Simulation summary

| Crystal | Case | Method | Remark | Result |
|---|---|---|---|---|
| free-standing (101) slab of tetragonal (P42/nmc) ZrO2 with 5 cation layers | indexed on a 3.6 × 3.6 × 5.2 Å cell, with 3 H2O taken up on each face per 45 Å² cell | r2SCAN+rVV10 | not checked against measurements | relative change in interlayer spacing from the bulk value for cation layers 1 and 2 (layer 1 at the surface, mean of the two faces) 2.4 %; relative change in interlayer spacing from the bulk value for cation layers 2 and 3 (layer 1 at the surface, mean of the two faces) 0.7 % |
| slab model of the monoclinic HfO2 (001) surface (P21/c, free-standing, 6 cation layers) | at -1.5% biaxial strain, bare | r2SCAN+rVV10 | this method missed its lab check | relative change in interlayer spacing from the bulk value for cation layers 1 and 2 (layer 1 at the surface, mean of the two faces) 1.4 %; relative change in interlayer spacing from the bulk value for cation layers 2 and 3 (layer 1 at the surface, mean of the two faces) 1.1 %; relative change in interlayer spacing from the bulk value for cation layers 3 and 4 (layer 1 at the surface, mean of the two faces) 0.9 % |